DFT results

DFT-LDA gives a free-standing 2D crystal of WSSe (R3m) (1 layer thick) a formation energy per atom of -0.78 eV per atom. SevenNet-0+D3(BJ) (machine-learned potential) gives the point defect Sn(Zn) in ZnMgO₂ (P4̄m2) (sublattice concentration 1/8) a ΔE_sub of 1.44 eV.